Calculated properties

LDA predicts that Rb₃Cl₂I [P6̄m2, no. 187] has a V/N of 36.2 Å3/atom. r²SCAN predicts that pyrochlore La2Ti2O7 [Fd-3m] (-1% biaxial strain in the (001) plane) (remark: without LO-TO splitting) has a highest-frequency Γ mode without LO–TO splitting of 733 cm⁻¹. rev-vdW-DF2 gives In2GaAl3P2N4 [P1] a directional harmonic mean hole mass ⟨1/mh*⟩⁻¹ of 0.660 mₑ. HSE06@PBE gives LiLa₄AuO₈ [Cmmm, no. 65] (+1.5% [001] uniaxial strain) a theoretical minimum direct band gap of 3.410 eV. GGA-PBEsol gives Al₂AsSb [P4̄m2, no. 115] a cell parameter a of 4.190 angstrom, a unit cell dimension c of 5.927 angstrom, a mass per unit volume of 4.000 g cm⁻³ and an average nearest-neighbor distance of 2.535 angstrom. GGA-PBEsol predicts that Zn₂PF [R3̄m, no. 166] has an average DOS within approximately ±0.2 eV of the Fermi level of 0.183 states/eV per atom and an average electron speed at the Fermi level of 5.493 10⁵ m/s. LDA predicts that CSi₅ [P3m1, no. 156] has a V/N of 16.4 Å3/atom. r²SCAN gives Sc₄InN₅ [R3̄m, no. 166] (ε = +1.5% along [112̄0], all other strain components zero) a theoretical minimum direct band gap of 1.800 eV. GGA-PBEsol gives MgHg₃Se₄ [Pm, no. 6] (remark: without LO-TO splitting) a highest-frequency Γ mode without LO–TO splitting of 272 cm⁻¹. GGA-PBE predicts that LiCrAsI [P3m1, no. 156] has an enthalpy of formation of -0.43 eV per atom. GGA-PBEsol predicts that Mg₂Cd₂TeSe₃ [R3m, no. 160] has a directional harmonic mean hole mass ⟨1/mh*⟩⁻¹ of 0.376 mₑ, a G_VRH of 14.35 GPa, a polycrystalline Young's modulus (Hill) of 39.00 GPa, a C11 of 69.98 GPa and a C12 of 36.24 GPa. PET-OMat-S+D3(BJ) (machine-learned potential) predicts that HfZrSnSe₆ [P3m1, no. 156] has a bulk modulus K of 38 GPa.